First-principles data

| formula | symmetry | functional | result |
|---|---|---|---|
| Ge3F8 | P21/c | r2SCAN+rVV10 | Ge 4s PDOS per atom integrated over occupied states 1.3; occupied Ge 4s band center relative to the valence band maximum -4.19 eV; Ge 4p PDOS per atom integrated over occupied states 0.8; occupied Ge 4p band center relative to the valence band maximum -4.14 eV; F 2p PDOS per atom integrated over occupied states 5.6; occupied F 2p band center relative to the valence band maximum -3.63 eV |
| CoNi3Ga4 | I4/mmm | r2SCAN | minimum Ni–Ga interatomic distance 2.48 Å; minimum Co–Ga interatomic distance 2.49 Å |
| CeTa3O9 | C2/m | HSE06 | max. abs. magnetic moment per Ce atom (within atomic spheres) 0.95 Bohr magnetons |
| Cs2NiF5 | P4/mmm | HSE06 | calculated bandgap energy 3.7 eV |